Crystal & Space group & System & experiment & Method & Remark & Result \\
\hline
Mn4ZnGa19 & Cm & - & - & DFT-PBEsol & - & length of lattice vector a 8.872 angstrom; lattice parameter b 8.902 angstrom; c lattice constant 9.610 angstrom \\
orthorhombic Ba2SiO4 & - & Se_Si defect, substituted fraction x = 1/4 & - & DFT-r2SCAN & - & length of lattice vector a 7.467 angstrom; lattice parameter b 5.952 angstrom; c lattice constant 10.34 angstrom; average nearest-neighbor distance at the 4-coordinate dopant site 1.844 angstrom; lattice volume change on a per-atom basis 2.447 % \\
BaCu3S3 & R-3 & - & - & DFT-r2SCAN & - & length of lattice vector a 6.703 angstrom; c lattice constant 22.08 angstrom \\
La2Ni2Ga & C2/c & In_Ga defect, substituted fraction x = 1/6 & - & DFT-r2SCAN & - & length of lattice vector a 9.623 angstrom; lattice parameter b 5.575 angstrom; c lattice constant 8.030 angstrom; average nearest-neighbor distance at the 4-coordinate dopant site 2.783 angstrom; lattice volume change on a per-atom basis 1.643 % \\
PdZn8 & I4/mmm & Mg_Zn defect (next to 2 Pd and 10 Zn), substituted fraction x = 1/24 & - & DFT-r2SCAN & - & length of lattice vector a 8.195 angstrom; c lattice constant 3.774 angstrom; average nearest-neighbor distance at the 12-coordinate dopant site 2.744 angstrom; lattice volume change on a per-atom basis 1.362 % \\
Rb5CoTeO2 & P4/mmm & Cs_Rb defect (10-fold site), substituted fraction x = 1/20 & - & DFT-r2SCAN & - & length of lattice vector a 5.685 angstrom; c lattice constant 9.243 angstrom; average nearest-neighbor distance at the 2-coordinate dopant site 2.945 angstrom; lattice volume change on a per-atom basis 0.851 % \\
Y4PtIn3 & P4/mmm & Pd_Pt defect, substituted fraction x = 1/4 & - & DFT-r2SCAN & - & length of lattice vector a 3.546 angstrom; c lattice constant 16.01 angstrom; average nearest-neighbor distance at the 8-coordinate dopant site 3.034 angstrom; lattice volume change on a per-atom basis 0.023 % \\
Bi2Se3O10 & C2/c & Pb substituting for Bi, 1 in 4 & - & DFT-HSE06 & - & length of lattice vector a 16.33 angstrom; lattice parameter b 7.708 angstrom; c lattice constant 8.249 angstrom; average nearest-neighbor distance at the 7-coordinate dopant site 2.626 angstrom; lattice volume change on a per-atom basis 2.377 % \\
B3 AlP & - & - & a = 5.451 Å (cubic) & DFT-r2SCAN & - & length of lattice vector a 5.479 angstrom \\
BaPd5 & P6/mmm & Au_Pd defect (8-fold site), substituted fraction x = 1/30 & - & DFT-r2SCAN & - & length of lattice vector a 5.549 angstrom; c lattice constant 4.364 angstrom; average nearest-neighbor distance at the 8-coordinate dopant site 2.774 angstrom; lattice volume change on a per-atom basis 0.487 % \\
Ba2Si & P31m & Ga_Si defect (3-fold site), substituted fraction x = 1/9 & - & DFT-r2SCAN & - & length of lattice vector a 8.741 angstrom; c lattice constant 5.237 angstrom; average nearest-neighbor distance at the 3-coordinate dopant site 3.274 angstrom; lattice volume change on a per-atom basis 0.809 % \\
θ-Al2O3 & C2/m & Nb substituting for Al (6-fold site), 1 in 12 & - & DFT-HSE06 & - & length of lattice vector a 11.94 angstrom; lattice parameter b 2.961 angstrom; c lattice constant 5.655 angstrom; average nearest-neighbor distance at the 6-coordinate dopant site 2.122 angstrom; lattice volume change on a per-atom basis 3.920 % \\
Y8Ni & P-62m & Er_Y defect (14-fold site), doped with 6.25% erbium & - & DFT-PBEsol & - & length of lattice vector a 8.997 angstrom; c lattice constant 3.609 angstrom; average nearest-neighbor distance at the 2-coordinate dopant site 2.799 angstrom; lattice volume change on a per-atom basis -0.046 % \\
Tl2MnSnCl6 & R-3 & - & - & DFT-PBEsol & not the ground state & length of lattice vector a 7.416 angstrom; c lattice constant 17.30 angstrom; mass density 4.806 g cm⁻³; avg. NN distance r_NN 2.654 angstrom; min. internuclear distance 2.482 angstrom \\
MgLa2Ir3Ge4 & P-4m2 & - & - & DFT-r2SCAN & - & length of lattice vector a 4.328 angstrom; c lattice constant 10.39 angstrom \\
TlInBr3 & R3 & Pb substituting for In (site 2 of 2), 1 in 6 & - & DFT-r2SCAN & - & length of lattice vector a 7.960 angstrom; c lattice constant 20.13 angstrom; average nearest-neighbor distance at the 6-coordinate dopant site 3.018 angstrom; lattice volume change on a per-atom basis 0.444 % \\
Fe3B2 & P4/mbm & - & - & DFT-PBEsol & - & length of lattice vector a 5.428 angstrom; c lattice constant 2.837 angstrom; mass density 7.516 g cm⁻³; avg. NN distance r_NN 2.028 angstrom; min. internuclear distance 1.853 angstrom \\
RuPdGa2 & Fm-3m & Fe_Ru defect, substituted fraction x = 1/8 & - & DFT-r2SCAN & - & length of lattice vector a 6.049 angstrom; average nearest-neighbor distance at the 8-coordinate dopant site 2.588 angstrom; lattice volume change on a per-atom basis -0.294 % \\
Sr2ScBiO6 & R-3 & Ba substituting for Sr, 1 in 8 & - & DFT-r2SCAN & - & length of lattice vector a 5.847 angstrom; c lattice constant 14.15 angstrom; average nearest-neighbor distance at the 3-coordinate dopant site 2.642 angstrom; lattice volume change on a per-atom basis 0.884 % \\
CdPd3O4 & Pm-3n & - & a = 5.742 Å (NaxPt3O4 type, X-ray powder diffraction) & DFT-r2SCAN & - & length of lattice vector a 5.758 angstrom \\
SrCa8Mg4 & C2/m & - & - & DFT-r2SCAN & - & length of lattice vector a 13.78 angstrom; lattice parameter b 12.02 angstrom; c lattice constant 6.743 angstrom \\
ScAl2CNO & R-3m & - & - & DFT-r2SCAN & - & length of lattice vector a 3.227 angstrom; c lattice constant 44.40 angstrom \\
NiCu5Al4 & P3m1 & In substituting for Al (site 2 of 4), 8.33% In & - & DFT-PBEsol & - & length of lattice vector a 2.639 angstrom; c lattice constant 22.61 angstrom; average nearest-neighbor distance at the 12-coordinate dopant site 3.206 angstrom; lattice volume change on a per-atom basis 5.471 % \\
Zr2Pd3Te10 & P-1 & - & - & rVV10 & - & length of lattice vector a 4.060 angstrom; lattice parameter b 9.042 angstrom; c lattice constant 12.30 angstrom \\